## NaLiBa₄O₂ (I422)
r²SCAN+rVV10 results
mean atomic volume: 42.2 A^3/atom

## sodium orthoborate (Imm2)
r²SCAN results
E_f: -2.12 eV atom⁻¹

## lithium monophosphide (P3₂21), gap: HSE06, wavelength: 589, thickness: 500
r²SCAN+D4 results
computed Kane energy at the minimum direct band gap: 1.22 eV

## CuIn5Se8 (F-43m)
r²SCAN results
E_f: -0.64 eV atom⁻¹

## AgAuI₂Cl₂ (C2/c)
r²SCAN+D4 results
smallest separation ΔE_min to the next band for near-edge hole states: 0.10 eV
effective hole mass mh* along the direction of smallest mass: 1.39 m_e
hole effective mass in the heaviest direction: 9.47 m_e
splitting between the top two valence bands at the VBM: 0.40 eV
mean conduction-band effective mass parallel to the layers: 1.81 m_e

## Ba2HfS4 (I4/mmm)
r²SCAN+rVV10 results
ρ: 5.06 g/cm3
energy relative to competing phases: 1 meV per atom
cohesion energy: 5.61 eV atom⁻¹

## GeSi (P6₃mc)
r²SCAN results
ρ: 3.93 g/cm3
energy relative to competing phases: 17 meV per atom
cohesion energy: 4.26 eV atom⁻¹

## YAgTe2 (P-421m)
r²SCAN+rVV10 results
mean atomic volume: 29.3 A^3/atom

## Li₅Sr (P6/mmm)
GGA-PBEsol results
mean atomic volume: 26.3 A^3/atom

## Li2MgBi (F-43m)
r²SCAN results
mean atomic volume: 22.2 A^3/atom

## UReB2 (Pnma)
r²SCAN results
net magnetization: 0.00 μB per atom

## BiAlB₂S₆ (P1)
r²SCAN, of the electrons alone, at long wavelengths results
linear birefringence: 0.406
refractive index: 2.265